DFT results

* SiO2 on Si(001) under 1.5% biaxial tension, Si dangling bond (backed by three Si, a centre of the Pb family) near the interface, 0.9 Å into the Si from interface 1: HISS (remark: one site in one model; shallow levels aren't counted) most stable defect charge state with the Fermi energy at the top of the silicon valence band 0.00 e, stable charge state at the Si CBM -1 e